Calculated properties

Formula	Symmetry	System	Functional	Remark	Result
C28H8F10S4	P-1	-	r2SCAN+rVV10 shifted to the HSE06 gap	-	optical absorption coefficient for vertical transitions at a wavelength of 589 nm 21 per μm
CoIrMnNb	Pmmm, #47	-	r²SCAN	-	(Vxx − Vyy)/Vzz at the Co site 0.21
IrPdV2	P4/mmm, #123	Ir-193 Moessbauer spectrometry	r²SCAN	-	iridium quadrupole splitting Δ 1.25 mm/s; principal EFG component Vzz at the Ir site 8.10 ×10²¹ V/m²; (Vxx − Vyy)/Vzz at the Ir site 0.00
Ge2S5Sb2	P-3m1, #164	mobile holes (h⁺)	HSE06 + spin-orbit coupling	-	S (900 K, doping 1e+20 cm⁻³) -14 μV K⁻¹
Ti2IrS6	C2/m	193Ir Mössbauer spectrum	r2SCAN+rVV10	-	iridium quadrupole splitting Δ 2.51 mm/s; principal EFG component Vzz at the Ir site 16.2 ×10²¹ V/m²; (Vxx − Vyy)/Vzz at the Ir site 0.07
double perovskite O6SbSr2Y	-	W at the Sb position, at the defect's most favorable μ limit	r2SCAN with HSE06 band edges	further charges may be stable	formation energy (EF = Eg/2) -0.45 eV
rucklidgeite (PbBi2Te4)	R-3m	electrons	HSE06 + spin-orbit coupling	-	S (900 K, doping 1e+19 cm⁻³) -3 μV K⁻¹
monoclinic O2Zr	P21/c, #14	defect pair of N at the O position and Ca at the Zr position	HSE	the host may rearrange around Ca_Zr–N_O(0); Ca_Zr–N_O(-1) is lower with its parts further apart	metastable (0/-) charge transition level above the VBM 2.60 eV; metastable (0/-) charge transition level below the CBM 2.69 eV